Simulation summary

| Crystal | Space group | Case | Functional | Result |
|---|---|---|---|---|
| α-beryllium sulfate | - | (100) surface plane, atoms: as cut | r²SCAN+rVV10 | ionization potential (semilocal DFT) 9.47 eV; semi-local DFT electron affinity (EA) 1.59 eV |
| CaB₂O₆ | Immm | - | r2SCAN | volume per atom 12.3 A^3/atom |